Calculated properties

* H at the Σ9 (221)[1-10] symmetric tilt grain boundary in fcc Ir, one solute atom per 0.89 nm²: PBEsol (remark: the same calculation in r2SCAN missed its lab check) minimum segregation energy over all sites, relative to an interstitial site in bulk Ir (negative if bound) -0.82 eV
* H at the Ir(111)/TaN(0001) coincidence interface with N-terminated WC-type TaN, one impurity atom per 1.02 nm², near-coincidence match of 16:13 surface cells, in-plane rotation 13.9°, misfit accommodated by straining TaN 2.7% and 2.7%: r2SCAN (remark: not checked against measurements; an idealized interface, with no sites tried inside the TaN) minimum segregation energy over all sites, relative to an interstitial site in bulk Ir (negative if bound) -1.24 eV